cation-initiated Ga3InPAs3 on GaAs under −0.5% strain by VASP (LAK) (remark: positive if it keeps its carrier in the second material) -> CB offset -0.149 eV